Calculated properties

Sc-Fe-Co compound ScFeCo in Imma, orthorhombic by r²SCAN => volume per atom 14.2 Å3/atom